First-principles data

According to r²SCAN+rVV10, Sc<sub>2</sub>Sr<sub>2</sub>Sb<sub>2</sub>S (I4/mmm) has a Sc spin moment magnitude (with SOC) of 0.30 μ_B and a total spin mag. moment incl. SO coupling of 1.49 μB per formula unit.